When cleavage on the (110) plane of AlP [F-43m] (cut between atomic planes 1.94 Å apart, with Al and P outermost on both sides) is calculated with r2SCAN meta-GGA (remark: on a k-mesh that may miss the band edges), the calculated Eg (rigid opening δ = 1.05 Å) is 1.69 eV, the calculated Eg (rigid opening δ = 1.4 Å) is 1.59 eV, the calculated Eg (rigid opening δ = 1.9 Å) is 1.54 eV, the calculated Eg (rigid opening δ = 2.6 Å) is 1.39 eV and the calculated Eg (rigid opening δ = 3.6 Å) is 1.33 eV.

When polar orthorhombic (Pca21) ZrO2 with Lu on 6.25% of the cation sites and compensating vacancies on 1.56% of the O sites (clamped to the polar phase's (001) plane at 0% biaxial strain, in its own lowest orientation, one quasi-random Zr30Lu2O63 cell) is calculated with GGA-PBEsol (remark: not checked against measurements), the shortest cell edge in the pseudocubic setting is 5.061 Å, the intermediate pseudocubic lattice parameter is 5.094 Å and the longest pseudocubic lattice parameter is 5.261 Å.

When an O atom (bonded to 3 In and 1 Ga; 2.59 Å from the defect) at an O vacancy holding one H (charge -1; as H on metal; the missing O was bonded to 1 In, 2 Ga and 1 Zn; nearest metals Ga at 1.6 Å, Ga at 1.6 Å, Zn at 2.1 Å, In at 2.1 Å and In at 3.7 Å) in amorphous In-Ga-Zn-O (In:Ga:Zn = 2:1:1) is calculated with r2SCAN meta-GGA (remark: such values missed their lab check; a learned potential made the glass; it may ionize in a larger cell; metals trap two of the electrons, and in HSE06 such forms are almost never as stable as charge +1), the nuclear quadrupole coupling constant C_Q of ¹⁷O is -2.90 MHz and the quadrupole asymmetry parameter η is 0.50.

When Co at an interstitial site in hafnium(IV) silicate [I4₁/amd] (at the chemical-potential limit giving the lowest formation energy, Δμ(Co) = 0 eV (elemental reference)) is calculated with r2SCAN with HSE06 band edges (remark: a lower state may be missing; not checked against measurements), the formation energy at the VBM for charge state +2 is -3.23 eV, the formation energy at the VBM for charge state +1 is -0.39 eV, the formation energy at the VBM for charge state 0 is 4.83 eV, the formation energy at the VBM for charge state -1 is 10.35 eV, the formation energy at the VBM for charge state -2 is 16.77 eV and the formation energy at the VBM for charge state -3 is 23.08 eV.

We ran rev-vdW-DF2 on the band of the N-C stretch of CH3 bonded to N (mixed with the C-C stretch of CH3 bonded to C; the lower in wavenumber of 2 such; one mode per cell) at the reacting site before the step (O)2Hf(NEtMe)2* + H2O → (O)2Hf(NEtMe)(OH)* + HNEtMe (earlier: Hf(NEtMe)4 binds at O-H and loses NEtMe as HNEtMe, then the grafted group loses NEtMe as HNEtMe to another O-H) on amorphous SiO₂ with 4.1 OH/nm² (A_cell = 1.5 nm²) (remark: such values missed their lab check in r2SCAN+rVV10; one small patch, and a learned potential made the glass) and found that its harmonic frequency is 978 cm⁻¹.

When an Al atom (bonded to O and 2 C, and to F of the surface) of intact adsorbed AlMe2(OiPr) on fluorinated (1̄11) facet of m-HfO₂ (θ_F = 18.3 nm⁻²) (surface concentration Γ = 0.76 nm⁻²) is calculated with r2SCAN+rVV10 (remark: the surface is metastable, as it has a lower form; a bond of the surface opens), the bond length d(Al-O) is 1.93 Å, the minimum bond distance r_min(Al–C) is 1.94 Å, the length of the longest aluminum–carbon bond is 1.95 Å, the bond length between adsorbate Al and surface F is 1.83 Å and the height h above the top non-H atom of the adsorbate-free slab is 1.3 Å.

We ran ωB97M-V//ωB97X-D3(BJ) on the gas-phase dissociative ionization e⁻ + VCl3(NEt2) → VCl2(NEt2) + Cl⁺ + 2 e⁻ (remark: not checked against measurements; a structure keeps a stray imaginary mode) and found that its 0 K thermochemical threshold energy is 16.12 eV.

When the reaction Zr-O + NH3 → Zr-NH2 + H-O of one molecule with one Zr-O bond in vitreous ZrSiO₄ (one site chosen for a low-lying TS, d(Zr–O) = 1.98 Å, ∠Zr–O–Zr = 103°, 6 O on the attacked Zr, 2 Zr on the leaving O) is calculated with rev-vdW-DF2 on r2SCAN+rVV10 geometries (remark: the same calculation in r2SCAN+rVV10 missed its lab check on reaction energies; a learned potential made the glass; other bonds change too; the search is unsure in glasses with a metal; the attacked bond doesn't fully break), the ΔEr with respect to the isolated gas molecule and the empty glass host (exothermic if < 0) is -0.25 eV.

We ran HSE06 (relaxed in HSE06) on an interstitial N₂ molecule in a-InGaZnO of composition In:Ga:Zn = 4:2:3 (averaged over sites neighbouring voids) (remark: a learned potential made the glass; not checked against measurements; a lower hop is often missed; one hop doesn't show how mobile it is) and found that its barrier height of the easiest single hop of N₂ to a new site, charge state 0 is 1.92 eV.

We ran LAK on r2SCAN geometries on a Zn atom (bonded to 5 O; 3.90 Å from the defect) at an O vacancy (charge 0; the missing O was bonded to 2 Ga and 1 Zn; nearest metals Ga at 1.5 Å, Ga at 1.5 Å, Zn at 2.1 Å, Zn at 3.0 Å and Zn at 3.4 Å) in amorphous gallium zinc oxide with an atomic Ga:Zn ratio of 1:5 (remark: such values missed their lab check; a learned potential made the glass; the sign means little, as η is near 1) and found that its ⁶⁷Zn quadrupole coupling constant (C_Q) is -18.3 MHz.

When (CH₃)₃CNH₂ on Ru(0001) with preadsorbed ethylbenzene (1.3 molecules/nm²) (1.59 nm² cell, PhEt: ethylbenzene) is calculated with RPBE//rev-vdW-DF2 (remark: the same calculation in rev-vdW-DF2 missed its lab check on clean surfaces; the clean surface's cell may differ in width), the change in adsorption energy relative to the clean surface (positive = weaker binding) is 0.25 eV.

When Sb substituting for Mg in magnesium monoxide (q = -1, defect density 1×10²⁰ cm⁻³, without phonon-carrier scattering) is calculated with r2SCAN + T-matrix and Boltzmann transport (remark: this method missed its lab check on dopants that give free carriers; the defect's scattering is probably a little low; may not be converged in the phonon mesh), the κL (300 K, defect IFC perturbation only) is 25.3 W/(m K).

When Cu diffusion along the Σ7(321)[1̄11] STGB in fcc Ir is calculated with RPBE (remark: the same calculation in r2SCAN missed its lab check), the Em of the Cu–vacancy complex on Ir sites, ∥ [1̄11] is 1.25 eV, the Em of the Cu–vacancy complex on Ir sites, ∥ [14̄5] is 1.32 eV, the Cu interstitial/interstitialcy migration energy, [1̄11] direction is 2.25 eV and the Cu interstitial/interstitialcy migration energy, [14̄5] direction is 2.67 eV.

When self-trapped holes (a peroxide at charge +2) in amorphous Ga-Zn oxide (Ga:Zn = 1:1) (residing within a few Å of an O atom with states at the top of the valence band, original first shell: 1 Ga at 1.85 Å, 2 Zn at 1.92 and 2.04 Å) is calculated with HSE06 hybrid DFT (remark: a learned potential made the glass; not checked against measurements, and a related check on crystals missed; a single hole may be bound too weakly; one site in one model; a lower form of another sort isn't counted), the (+/2+) charge transition level below the CBM is 1.35 eV, the (0/+) charge transition level below the CBM is 2.78 eV, the (+/2+) charge transition level above the VBM is 1.79 eV and the (0/+) charge transition level above the VBM is 0.36 eV.

When an ordered monolayer of the phosphonic acid C4H11O3P (R-PO(OH)2 → RPO3H* + ½ H2, R = butyl) on bare Nb(110) (3.72 molecules per nm², 2 per cell) is calculated with optB88-vdW on rev-vdW-DF2 geometries (remark: this kind of calculation missed its lab check; such changes were mostly too negative; noisy by about 0.05 eV), the work function shift ΔΦ on coating is -2.04 eV.

We ran r2SCAN+rVV10 on an O atom (bonded to C, and to La of the surface; accepting an H bond from O) of intact adsorbed hexafluoroacetylacetone (enol) on clean hexagonal La₂O₃(0001) (surface concentration Γ = 0.83 nm⁻²) and found that its bond length d(O-C) is 1.29 Å, its bond length between adsorbate O and surface La is 2.55 Å, its H-to-acceptor distance in the hydrogen bond received from oxygen is 1.66 Å and its height h above the top non-H atom of the adsorbate-free slab is 1.8 Å.